Simulation summary

r2SCAN+rVV10 run on Si0.5Ge0.5(100)-2×1 with 1 ML of H (one on every dimer atom), Zn atom (in C2H5Zn; bonded to C, and to Si of the surface) of the adsorbed product of the step Si-H* + ZnEt2 → Si-ZnEt* + C2H6, adsorption density 0.82 nm⁻² (remark: one random arrangement of the alloy; the product may have lower forms) finished: d(Zn–C) = 1.94 Å, interatomic distance of the Zn-Si bond (adsorbate to substrate) = 2.33 Å, height z (z = 0 at the top heavy atom of the adsorbate-free surface) = 2.0 Å
HSE06 + one-dimensional multiphonon theory run on polar orthorhombic HfO2 (Pca21, No. 29), nitrogen on the oxygen site, 3-coordinate O site, mean O–Hf bond length 2.10 Å, spin-only moments 1 μB (charge +2) and 0 μB (charge +1), charge +2 in a higher-lying local minimum (remark: from an extrapolated curve; other routes probably dominate; such values missed their lab check badly, and real capture can be far faster) finished: direct NMP hole capture cross section, 300 K, charge state +1 = 1.6e-18 cm², direct NMP hole capture cross section, 150 K, charge state +1 = 4.2e-19 cm², direct NMP hole capture cross section, 450 K, charge state +1 = 2.6e-18 cm², Cp (300 K, direct multiphonon capture, defect charge q = +1 before capture) = 9.8e-12 cm³/s, thermal activation energy of σp near 300 K, hole capture by the defect in charge state +1 = 0.04 eV